Computed values

Task: estimate the DFT (LDA) result for tetragonal Rh3Ni3Ru2Al8 in P4mm (remark: doubtful: it includes the strain energy of another functional's geometry).
Answer: energy per atom referenced to the P4/mmm-ordered phase with 50% unlike pairs -8.294 meV per atom